DFT results

Compound	Space group	System	Theory	Remark	Result
CoPdGe₂Si₂	R3m	In_Si (4-fold site), 1 in 8	DFT-r2SCAN	-	unit cell dimension a 3.894 Å; c-axis length 21.33 Å; mean distance between the dopant and its 4 nearest neighbours 2.638 Å; volume change per atom 2.769 %
LaScO3	P21/m	neutral Sc-on-La antisite, 30-atom cell	DFT-HSE06	-	average outward relaxation of the first-neighbor shell around the defect -0.046 Å; maximum host-atom displacement Δr_max 0.496 Å
Ca₄AuSnN₂	Amm2	(010)-oriented surface, 8.7 Å film	DFT-r2SCAN	-	mean density of states in a window of roughly ±0.2 eV centred on EF 0.454 states/eV per atom
PtCuAl₂	Fm-3m	-	DFT-HSE06	-	mean density of states in a window of roughly ±0.4 eV centred on EF 0.177 states/eV per atom
monoclinic RbPO₃	P2₁/c, #14	K dopant on a Rb site, sublattice concentration 1/8	r²SCAN+rVV10	doubtful: the cell isn't fully relaxed	energy of substitution 0.05 eV
NaMg2AlS4	I-42m	(100) surface, 6.0 Å film	HISS	-	electron affinity 3.40 eV
ScAlTa2O8	Cmmm	(010) surface, 10.1 Å film	SOGGA	-	electron affinity 4.75 eV
La₂PbGe₂	P4/mbm	-	revTPSS	-	mean density of states in a window of roughly ±0.4 eV centred on EF 0.446 states/eV per atom
Ti₂ZnN	-	(10-10)-cut slab, about 13 Å thick, with Hf for the outermost Ti	DFT-PBEsol	-	mean density of states in a window of roughly ±0.2 eV centred on EF 0.576 states/eV per atom
Y₂Fe₂CSi₂	C2/m	neutral V_Fe, 28-atom cell	DFT-r2SCAN	-	mean density of states in a window of roughly ±0.4 eV centred on EF 0.486 states/eV per atom
Sc₅SbTe₅	P-1	neutral Te_Sc (site 2 of 3), 33-atom cell	DFT-r2SCAN	-	mean density of states in a window of roughly ±0.4 eV centred on EF 0.272 states/eV per atom
FeCoPI	Pmm2	nanosheet, 1 layer	r²SCAN+rVV10	-	cleavage energy 0.59 J m-2
YB₄	P4/mbm	-	HSEsol	-	mean density of states in a window of roughly ±0.4 eV centred on EF 0.093 states/eV per atom
WS₂O	P4/mmm	-	DFT-r2SCAN	-	incompressibility 138 GPa
Ta₃W₃C₂N₄	P3m1	substitutional vanadium on the W site (site 2 of 3), 16.7% V	DFT-PBEsol	-	mean density of states in a window of roughly ±0.4 eV centred on EF 0.203 states/eV per atom
ordered HfS₀.₂₅Se₁.₅Te₀.₂₅	Cm	-	optB88-vdW	doubtful: it includes the strain energy of another functional's geometry	E_f -1.41 eV per atom